crystal & space group & case & functional & E_vac − E_VBM [eV] \\
\hline
TlCrVI₆ & P312, no. 149 & (112̄0) facet, film 14.2 angstroms in thickness & HSE06 & 5.86 \\